Computed values

- C11H10BF2IN2 (P-1): r2SCAN+rVV10 formation energy -0.35 eV per atom
- HfZrCTe (P-6m2): DFT-r2SCAN resistivity times mean free path along worst axis 46.8 ×10⁻¹⁶ Ω m²